Simulation summary

We ran rev-vdW-DF2 on the surface reaction SiF(CH3)2_ads → Si(CH3)2_ads + F_ads on single-crystal Ru(0001) (remark: not checked against measurements) and found that its reaction energy at infinite separation of the adsorbed species is 0.58 eV.

We ran RPBE//rev-vdW-DF2 on the reaction Ir(EtCp)* + O* → Ir(cyclo[C(CHCH3)CHCHCHCH])* + OH* on Ir(111) (remark: this method puts whole depositions too far uphill) and found that its reaction energy at infinite separation of the adsorbed species is 0.81 eV.

We ran rev-vdW-DF2//r2SCAN+rVV10 on the reaction Mo(CO)6 → Mo(CO)5* + CO* at a full inhibitor layer of ethanethiol (bound by EtSH → C2H5S* + ½ H2; 6.1 per nm²), less one molecule per cell, on clean (110) facet of W (supercell area of 1.48 nm²) (remark: not checked against measurements; other bonds change too; the inhibitors move aside, over an unknown barrier) and found that its ΔE, separated reactants → adsorbed products is -1.72 eV.

When the reaction CH3NHC* → CH3NC* + H* on Rh(111) is calculated with rev-vdW-DF2 (remark: not checked against measurements), the reaction energy at infinite separation of the adsorbed species is 0.33 eV.

We ran r2SCAN on r2SCAN+rVV10 geometries on the reaction Si-O + H2S → Si-SH + H-O of one molecule with one Si-O bond in non-crystalline SiO2 (for one 1.63 Å Si–O bond chosen for its low-energy transition state, attacked Si coordinated by 4 O, leaving O by 2 Si, Si–O–Si angle 117°) (remark: the same calculation in r2SCAN+rVV10 missed its lab check on reaction energies; a learned potential made the glass) and found that its overall reaction energy from the free gas molecule and guest-free glass to the product (negative if downhill) is 0.92 eV.

When the reaction EtSH → C2H5S* + H* (EtSH = ethanethiol) on bare Mo(110) (1.12 nm² cell) is calculated with RPBE//r2SCAN+rVV10 (remark: not checked against measurements), the ΔE, separated reactants → adsorbed products is -2.44 eV.

We ran RPBE//rev-vdW-DF2 on the reaction BH2OC(CH3)(CHC(CH3)(O))* → BHOC(CH3)(CHC(CH3)(O))* + H* on Cu(111) (remark: not checked against measurements) and found that its reaction energy at infinite separation of the adsorbed species is 0.38 eV.

We ran HSE06-D3(BJ)//r2SCAN+rVV10 on the reaction O-H* + Hf(NEtMe)4 → O-Hf(NEtMe)3* + HNEtMe (Hf(NEtMe)4 = tetrakis(ethylmethylamido)hafnium) at a full inhibitor layer of acetic acid (bound by AcOH + OH* → C2H3O2* + H2O; 6.7 per nm²), less one molecule per cell, on a-HfO2 (6.7 OH/nm²) (supercell area of 1.19 nm²) (remark: not checked against measurements; a surface atom is drawn up, over an unknown barrier; one patch of a glass that a learned potential made; the separated products may be too high) and found that its net reaction energy with reactants and products at infinite separation is -0.82 eV.

We ran rev-vdW-DF2 on the reaction Sc(cyclo[C(CH2)CHCHCHCH])(MeCp)* → Sc(MeCp)* + cyclo[C(CH2)CHCHCHCH]* on Al/Sc-terminated Al3Sc(111) (remark: this method puts whole depositions too far uphill) and found that its reaction energy at infinite separation of the adsorbed species is -0.10 eV.

We ran RPBE//rev-vdW-DF2 on the H2O + Cl → HCl + OH reaction with all species adsorbed on Co/Si-terminated CoSi2(110) (remark: not checked against measurements) and found that its reaction energy at infinite separation of the adsorbed species is 0.37 eV.